{"compound": "Nb10CuRh", "space_group": "C2/m, No. 12", "method": "DFT (LDA)", "density of states within about 0.4 eV of the Fermi level [states/eV per atom]": 0.978}
{"compound": "EuCdPb", "space_group": "P63mc, No. 186", "method": "DFT-PBEsol", "energy of formation [eV/atom]": -0.5}
{"compound": "Sr2HfTe4", "space_group": "Pbam, No. 55", "system": "(010) surface, film 19.7 angstroms in thickness", "method": "N12-SX", "computed smallest direct gap [eV]": 1.326}
{"compound": "TiPt2Zn2", "space_group": "C2/m, No. 12", "method": "PBEsol+DMFT", "largest lasting moment of a d shell in the paramagnet [μB]": 0.217, "largest instantaneous moment of a d shell [μB]": 1.623, "mass enhancement of the quasiparticles": 1.150}
{"compound": "In3AlP3As", "space_group": "R3m, No. 160", "system": "Se on the As site (next to 4 In), 1 out of 6", "method": "DFT (LDA)", "remark": "doubtful: it includes the strain energy of another functional's geometry", "substitution energy [eV]": 0.2}
{"compound": "Mo5Cr3N8", "space_group": "P3m1, No. 156", "system": "S on the N site (site 7 of 8), dopant: S, 4.17%", "method": "r2SCAN+rVV10", "density of states within about 0.4 eV of the Fermi level [states/eV per atom]": 0.531}
{"compound": "Ta3NbMo4", "space_group": "P4/mmm, No. 123", "system": "Hf on the Nb site, 1 out of 4", "method": "DFT-r2SCAN", "density of states within about 0.4 eV of the Fermi level [states/eV per atom]": 0.774}
{"compound": "Sr3CaS4", "space_group": "P4/mmm, No. 123", "system": "(110) surface, film 8.8 angstroms in thickness", "method": "DFT-PBEsol", "surface energy [J/m2]": 0.4}
{"compound": "InSb3S6", "space_group": "Cmc21, No. 36", "system": "two-dimensional crystal, 2-layer slab", "method": "HSE06+D3", "computed band gap [eV]": 2.1}
{"compound": "HfTiS2Se2", "space_group": "C2/m, No. 12", "system": "neutral Hf-on-Ti antisite, 36-atom supercell, elemental reference states", "method": "r2SCAN+D3(BJ)", "defect formation energy [eV]": -0.8}
{"compound": "Ba5Ag3", "space_group": "Fmmm, No. 69", "system": "Mg on the Ag site (10-fold site), 1 out of 12", "method": "DFT-HSE06", "density of states within about 0.4 eV of the Fermi level [states/eV per atom]": 0.828}
{"compound": "Y4Ga2O", "space_group": "I4/mmm, No. 139", "system": "(100) surface, film 4.5 angstroms in thickness", "method": "HISS+SOC", "computed band gap [eV]": 0.2}
{"compound": "PbCd3SSe3", "space_group": "Pmm2", "system": "Sn substituting for Pb, 1 in 4", "method": "r2SCAN+rVV10", "remark": "doubtful: it includes the strain energy of another functional's geometry", "substitution energy [eV]": 0.6}
{"compound": "Ag2AlTe3", "space_group": "Cc", "system": "neutral Ag-on-Al antisite, 36-atom cell", "method": "DFT-HSE06", "density of states within about 0.4 eV of the Fermi level [states/eV per atom]": 0.444}
{"compound": "MgCdHgS3", "space_group": "Imm2", "method": "DFT-HSE06", "computed band gap [eV]": 2.0}
{"compound": "Y3Ru2In", "space_group": "P4/mmm, No. 123", "method": "DFT-r2SCAN", "density of states within about 0.4 eV of the Fermi level [states/eV per atom]": 0.490}
{"compound": "Sc6AgTe2", "space_group": "P-62m", "system": "neutral Ag-on-Sc antisite (4-fold site), 27-atom cell, from the pure elements", "method": "DFT-r2SCAN", "defect formation energy [eV]": 0.7}
{"compound": "TiHf2NbC4", "space_group": "P2/m, No. 10", "system": "neutral C vacancy (next to 3 Hf, 2 Nb and 1 Ti), supercell size: 32 atoms", "method": "DFT-r2SCAN", "mean outward shift of the defect site's first shell of neighbours [Å]": 0.081, "largest shift of a host atom [Å]": 0.123}
{"compound": "TiMoS2Se2", "space_group": "P3m1, No. 156", "system": "neutral Ti vacancy, 24-atom supercell, elemental reference states", "method": "r2SCAN+D3(BJ)", "remark": "doubtful: the cell, or its vacuum, may be too small for this result", "defect formation energy [eV]": 4.7}
{"compound": "Sc3O", "space_group": "P6322, No. 182", "system": "(11-20) surface, film 8.4 angstroms in thickness", "method": "DFT-r2SCAN", "surface energy [J/m2]": 1.5}
{"compound": "La2YB6", "space_group": "R-3m, No. 166", "method": "PET-OMat-S (machine-learned potential)", "volume [Å³/atom]": 13}
{"compound": "MgIn2", "space_group": "C2/c, No. 15", "system": "(001) surface, film 6.9 angstroms in thickness", "method": "vdW-DF3-opt2", "remark": "doubtful", "density of states within about 0.2 eV of the Fermi level [states/eV per atom]": 0.614}
{"compound": "Pt4Si", "space_group": "P4/nmm", "system": "(100) surface, 5.9 Å film", "method": "DFT-r2SCAN", "computed band gap [eV]": 0.0}
{"compound": "NiTiO3", "space_group": "R3c", "system": "Cu substituting for Ni, 1 in 8", "method": "r2SCAN+rVV10", "remark": "not the ground state; doubtful: the cell isn't fully relaxed", "substitution energy [eV]": 1.5}